Calculated properties

| Compound | System | Functional | Volumetric strain [%] |
|---|---|---|---|
| rhombohedral potassium niobium oxide | under 2 GPa | DFT (PBEsol) | -1.389 |